{"formula": "2H-MoS2 (P63/mmc) with Sn on 4.17% of the Mo sites (7.7×10²⁰ cm⁻³)", "case": "bulk layered crystal, periodic array of neutral dopants, at the undoped r2SCAN+rVV10 lattice, site symmetry mm2, no spin-orbit coupling", "xc": "LAK on r2SCAN+rVV10 geometries", "remark": "not checked against measurements; another form is close in energy, and other methods may prefer it; the valence band edge is ill-defined", "calculated mean energy of the minority-spin in-gap impurity band above the valence band maximum [eV]": 0.20, "calculated E_bottom(in-gap impurity band, minority spin) − E_VBM [eV]": 0.08, "calculated upper edge of the minority-spin impurity band in the gap, measured from the valence band maximum [eV]": 0.36, "band filling of the minority-spin impurity states in the gap [%]": 0.0, "Sn character of the minority-spin in-gap impurity band [%]": 3, "fraction of the minority-spin in-gap impurity band localized on the nearest neighbors of Sn [%]": 7}
{"formula": "MgZnO2 (Pmc2₁) with 12.5% Sb substitution for Mg (2.6×10²¹ cm⁻³)", "case": "ordered alloy, periodic neutral dopants, undoped r2SCAN lattice, site symmetry m, no SOC", "xc": "TASK on r2SCAN geometries", "remark": "not checked against measurements; the host is distorted throughout the cell; another form is close in energy, and other methods may prefer it", "calculated mean energy of the minority-spin in-gap impurity band above the valence band maximum [eV]": 0.80, "calculated E_bottom(in-gap impurity band, minority spin) − E_VBM [eV]": 0.57, "calculated upper edge of the minority-spin impurity band in the gap, measured from the valence band maximum [eV]": 0.89, "band filling of the minority-spin impurity states in the gap [%]": 100, "Sb character of the minority-spin in-gap impurity band [%]": 24, "fraction of the minority-spin in-gap impurity band localized on the nearest neighbors of Sb [%]": 58}
{"formula": "AlP:Si (F-43m, N_Si = 7.6×10²⁰ cm⁻³, 3.12% of P sites)", "case": "periodic impurity array (q = 0), undoped r2SCAN latt. params., site sym. -43m, w/o SOC", "xc": "r²SCAN", "remark": "not checked against measurements; another form is close in energy, and other methods may prefer it; its carriers are neither clearly free nor bound; the valence band edge is ill-defined", "calculated mean energy of the minority-spin in-gap impurity band above the valence band maximum [eV]": 0.24, "calculated E_bottom(in-gap impurity band, minority spin) − E_VBM [eV]": 0.10, "calculated upper edge of the minority-spin impurity band in the gap, measured from the valence band maximum [eV]": 0.36, "band filling of the minority-spin impurity states in the gap [%]": 53, "Si character of the minority-spin in-gap impurity band [%]": 22, "fraction of the minority-spin in-gap impurity band localized on the nearest neighbors of Si [%]": 16}
{"formula": "ZnTe (F-43m) with Ga on 1.56% of the Zn sites (2.8×10²⁰ cm⁻³)", "case": "periodic array of neutral dopants, at the undoped r2SCAN+rVV10 lattice, no spin-orbit coupling", "xc": "TASK on r2SCAN geometries", "remark": "not checked against measurements", "calculated mean energy of the minority-spin in-gap impurity band above the valence band maximum [eV]": 2.45, "calculated E_bottom(in-gap impurity band, minority spin) − E_VBM [eV]": 2.22, "calculated upper edge of the minority-spin impurity band in the gap, measured from the valence band maximum [eV]": 2.50, "band filling of the minority-spin impurity states in the gap [%]": 0.0, "Ga character of the minority-spin in-gap impurity band [%]": 34, "fraction of the minority-spin in-gap impurity band localized on the nearest neighbors of Ga [%]": 46}
{"formula": "heavily silicon-doped AlSb (F-43m, 1.1×10²¹ dopant atoms/cm³ on 6.25% of the aluminum sites)", "case": "neutral dopants in a periodic supercell, lattice constants fixed at the undoped r2SCAN+rVV10 values, without SOC", "xc": "HSE06 on r2SCAN geometries", "remark": "not checked against measurements; its carriers are neither clearly free nor bound", "calculated mean energy of the minority-spin in-gap impurity band above the valence band maximum [eV]": 1.63, "calculated E_bottom(in-gap impurity band, minority spin) − E_VBM [eV]": 1.23, "calculated upper edge of the minority-spin impurity band in the gap, measured from the valence band maximum [eV]": 1.80, "band filling of the minority-spin impurity states in the gap [%]": 36, "Si character of the minority-spin in-gap impurity band [%]": 15, "fraction of the minority-spin in-gap impurity band localized on the nearest neighbors of Si [%]": 35}
{"formula": "P4̅m2 InAlP2 with Si at 6.8×10²⁰ cm⁻³ on 3.12% of P sites", "case": "long-range-ordered alloy, regularly spaced neutral dopants, constrained to the pristine r2SCAN cell, no SO coupling", "xc": "LAK on r2SCAN geometries", "remark": "not checked against measurements; the valence band edge is ill-defined", "calculated mean energy of the minority-spin in-gap impurity band above the valence band maximum [eV]": 0.49, "calculated E_bottom(in-gap impurity band, minority spin) − E_VBM [eV]": 0.37, "calculated upper edge of the minority-spin impurity band in the gap, measured from the valence band maximum [eV]": 0.65, "band filling of the minority-spin impurity states in the gap [%]": 0.0, "Si character of the minority-spin in-gap impurity band [%]": 21, "fraction of the minority-spin in-gap impurity band localized on the nearest neighbors of Si [%]": 29}
{"formula": "Ca-substituted GaN (P63mc, Ga-site dopant fraction 2.78%, dopant concentration 1.2×10²¹ cm⁻³)", "case": "neutral dopants in a periodic supercell, undoped r2SCAN lattice parameters, without SOC", "xc": "TASK on r2SCAN geometries", "remark": "not checked against measurements; its carriers are neither clearly free nor bound; the valence band edge is ill-defined", "calculated mean energy of the minority-spin in-gap impurity band above the valence band maximum [eV]": 0.18, "calculated E_bottom(in-gap impurity band, minority spin) − E_VBM [eV]": 0.14, "calculated upper edge of the minority-spin impurity band in the gap, measured from the valence band maximum [eV]": 0.20, "band filling of the minority-spin impurity states in the gap [%]": 10, "Ca character of the minority-spin in-gap impurity band [%]": 7, "fraction of the minority-spin in-gap impurity band localized on the nearest neighbors of Ca [%]": 46}